Al3PtBa (space group I4mm) / DFT (r2SCAN) / density of states at the Fermi energy including spin-orbit interaction: 0.48 per eV per atom
TaV4W5 (space group P4/mmm) / DFT (r2SCAN) / density of states at the Fermi energy including spin-orbit interaction: 0.84 per eV per atom / cohesive energy with SOC: 6.46 eV per atom
AuBe5-type Ni5Hf / DFT (r2SCAN) / density of states at the Fermi energy including spin-orbit interaction: 0.74 per eV per atom / cohesive energy with SOC: 5.12 eV per atom
Ga3Ta2Hf4C3 (space group C2/c) / DFT (r2SCAN) / density of states at the Fermi energy including spin-orbit interaction: 0.29 per eV per atom
AuPdMgSc (space group F-43m) / DFT (r2SCAN) / density of states at the Fermi energy including spin-orbit interaction: 0.49 per eV per atom
U2Ra3N6 (space group I4/mmm) / DFT (r2SCAN) / density of states at the Fermi energy including spin-orbit interaction: 0.26 per eV per atom
SnGa2La8 (space group C2/m) / DFT (r2SCAN) / density of states at the Fermi energy including spin-orbit interaction: 0.84 per eV per atom
ZnNi14Ta (space group P4/mmm) / DFT (r2SCAN) / density of states at the Fermi energy including spin-orbit interaction: 0.99 per eV per atom / cohesive energy with SOC: 4.64 eV per atom
Sn2PtPdBa (space group P4/nmm) / DFT (r2SCAN) / density of states at the Fermi energy including spin-orbit interaction: 0.50 per eV per atom
TaV5C4 (space group C2/m) / DFT (r2SCAN) / density of states at the Fermi energy including spin-orbit interaction: 0.51 per eV per atom / cohesive energy with SOC: 6.64 eV per atom
TaRhAu2 (space group Pmma) / DFT (r2SCAN) / density of states at the Fermi energy including spin-orbit interaction: 0.30 per eV per atom
Os2ReLa2B5 (space group C2) / DFT (r2SCAN) / density of states at the Fermi energy including spin-orbit interaction: 0.19 per eV per atom
Sr2PtZn3Ga4 (space group P-4m2) / DFT (r2SCAN) / density of states at the Fermi energy including spin-orbit interaction: 0.42 per eV per atom
IrRuLaGe2 (space group I-4m2) / DFT (r2SCAN) / density of states at the Fermi energy including spin-orbit interaction: 0.46 per eV per atom
In3AuAgIrY3 (space group P-6) / DFT (r2SCAN) / density of states at the Fermi energy including spin-orbit interaction: 0.47 per eV per atom
Sn2AuPdSr (space group I-4m2) / DFT (r2SCAN) / density of states at the Fermi energy including spin-orbit interaction: 0.44 per eV per atom